DFT results

Crystal & System & Method & Remark & Change in potential energy ΔU at t = 32.7 fs [eV] & Change in potential energy ΔU at t = 40.7 fs [eV] & Change in potential energy ΔU at t = 48.3 fs [eV] & Change in potential energy ΔU at t = 55.8 fs [eV] & Change in potential energy ΔU at t = 98.2 fs [eV] & Change in potential energy ΔU at t = 181.8 fs [eV] \\
\hline
pristine ($\bar{1}$11) facet of m-HfO$_{2}$ & one impact of a neutral 35 eV Ar atom, incident along the normal, aimed at a point 0.1 Å from the highest Hf atom, on a line that passes 1.69 Å from O at the top and 0.10 Å from Hf 0.9 Å below the top, slab at 0 K, depths below the host's highest atom, negative above it & r2SCAN molecular dynamics & one trajectory, not a mean & 7.22 & 3.76 & 5.69 & 6.94 & 13.00 & 12.37 \\